First-principles data

compound; space group; functional; result
LaCuO2; P63/mmc; r2SCAN; "EFG tensor eigenvalue V_zz for La 24.4 ×10²¹ V/m²; La quadrupolar asymmetry parameter η_Q 0.00; magnitude of e²qQ/h at the La site 121 MHz; La NQR frequency ν_NQR (highest line) 26.0 MHz; EFG tensor eigenvalue V_zz for Cu -9.58 ×10²¹ V/m²; Cu quadrupolar asymmetry parameter η_Q 0.00"
NbCo4Au; No. 216; r2SCAN; "EFG tensor eigenvalue V_zz for Nb 0.00 ×10²¹ V/m²; EFG tensor eigenvalue V_zz for Co -4.30 ×10²¹ V/m²; Co quadrupolar asymmetry parameter η_Q 0.00; magnitude of e²qQ/h at the Co site 43.7 MHz; Co NQR frequency ν_NQR (highest line) 9.37 MHz; EFG tensor eigenvalue V_zz for Au 0.00 ×10²¹ V/m²"